Computed values

Compound, Space group, Method, Result
Ba2Pd4AuSb3, P-4m2, r²SCAN, nearest neighbours (Pd–Sb) 2.68 Å; nearest neighbours (Pd–Au) 2.72 Å; nearest neighbours (Ba–Au) 3.53 Å
Ti3GaN, P4/mbm, r²SCAN, unscreened plasma energy of free electrons 2.44 eV; least unscreened plasma energy over polarisations 2.30 eV; lowest plasmon 16.24 eV; sunlight absorbed by an opaque piece 47 %; daylight through a 10 nm film 23 %; width of hyperbolic range 0.00 eV
BaSc4In5, P4/mmm, r²SCAN, unscreened plasma energy of free electrons 3.18 eV; least unscreened plasma energy over polarisations 1.86 eV; lowest plasmon 11.70 eV; plasmonic quality −ε1/ε2 at 633 nm 0.12; sunlight absorbed by an opaque piece 43 %; daylight through a 10 nm film 25 %
SrLaPt8B2, P6/mmm, r²SCAN, volume 16.8 Å³ per atom
Rh2NiGa, Fm-3m, r²SCAN, colour CIELAB (L*) 84; colour CIELAB (a*) 3; colour CIELAB (b*) 3; colour CIELAB (C*) 4
FeZrTe, F-43m, r²SCAN, bulk modulus 148 GPa
RbRe2O2F9, P2/c, r²SCAN+rVV10, other spins edge below the valence band top 0.02 eV; other spins edge above the conduction band bottom 0.02 eV
La3Ir4Al7, C2/m, r²SCAN, nearest neighbours (Ir–Al) 2.49 Å; nearest neighbours (La–Ir) 2.99 Å